With PBEsol, we obtain for L21 Co2FeAl(1 1 0) surface (t_film = 8.0 Å) a net magnetic moment μ of 1.18 μB per atom.

Calculations on LiGdAg2 (P4/mmm, no. 123) with WC yield a net magnetic moment μ of 1.84 μB per atom.

With PBE, we obtain for Ir2Co3(0 0 1) surface (Immm, no. 71) (t_film = 6.5 Å) a net magnetic moment μ of 1.29 μB per atom.

Calculations on hcp nickel(0001) surface (P63/mmc, no. 194) (t_film = 4.0 Å) with LDA yield a net magnetic moment μ of 0.68 μB per atom.

With PBE, we obtain for Fe3Sn(0001) surface (P63/mmc, no. 194) (t_film = 8.5 Å) a net magnetic moment μ of 1.69 μB per atom.

Calculations on L10 iron platinum(1 1 0) surface (P4/mmm, no. 123) (t_film = 9.5 Å) with LDA (VWN) yield a net magnetic moment μ of 1.66 μB per atom.

Calculations on bcc iron with PBE yield a net magnetic moment μ of 2.16 μB per atom. When Fe (Im-3m) is measured, the saturation moment per atom is 2.2 μB (bcc).

With PBEsol, we obtain for L12 FeNi3 a net magnetic moment μ of 1.17 μB per atom. In the lab, it shows a saturation moment per atom of 1.22 μB (single crystal, 300 K, atomically ordered, volume magnetization).

Calculations on FeNiTi2O6 (R3) with PBE yield a net magnetic moment μ of 0.44 μB per atom.

Calculations on TaMn2Al(1 1 0) surface (Fm-3m, no. 225) (t_film = 6.3 Å) with PBEsol yield a net magnetic moment μ of 0.86 μB per atom.

With r²SCAN, we obtain for cobalt (Fm-3m, no. 225) a net magnetic moment μ of 1.83 μB per atom. Measurements on it find a saturation moment per atom of 1.74 μB (fcc, saturation magnetization).

Calculations on L12 Pd3Fe with LDA (VWN) yield a net magnetic moment μ of 1.07 μB per atom. In the lab, Pd3Fe (Pm-3m) shows a saturation moment per atom of 1.1 μB (Cu3Au type, atomically ordered, low temperature).

Calculations on Pb2RuSnO6 (I4/m) with PBE yield a net magnetic moment μ of 0.20 μB per atom.

Calculations on Fe3Co2Ni (P4/mmm) with LAK yield a net magnetic moment μ of 2.27 μB per atom.

With PBE, we obtain for the (010) surface of MnSbS2Br (C2/m) (5.7 Å film) a net magnetic moment μ of 0.93 μB per atom.

Calculations on Fe3Si (Fm-3m) with PBE yield a net magnetic moment μ of 1.25 μB per atom. In experiments on it, the saturation moment per atom is 1.27 μB (D0_3, 6.5 K, bulk, prepared at 800 C).